## bare TiN(100) versus amorphous SiO$_{2}$ with 4.1 OH per nm², initial uptake of HfCl4 after the inhibitor butanal (100 Pa; a layer with a one-molecule gap in each cell wherever it stays), precursor at 10 Pa
transition-state theory on rev-vdW-DF2//r2SCAN+rVV10 (no better than guessing on published processes) results
remark: this method missed its lab check on sticking probabilities; first steps on ideal surfaces, not a film's selectivity; one patch of a glass that a learned potential made; the slab has a lower form; this approach missed its lab check on selectivity; uptake on TiN(100) is rough
log10 of the uptake rate on TiN(100) over that on SiO2 (150 °C): -3.9
log10 of the uptake rate on TiN(100) over that on SiO2 (250 °C): -4.4